First-principles data

Task: estimate the r2SCAN+rVV10 result for CoPtS4 in C2/m.
Answer: zz component of the Co electric-field-gradient tensor in its principal axis system 2.89 ×10²¹ V/m², Co quadrupolar asymmetry parameter ηQ 0.36, magnitude of e²qQ/h at the Co site 29.4 MHz and position of the highest-frequency peak in the cobalt NQR spectrum 6.20 MHz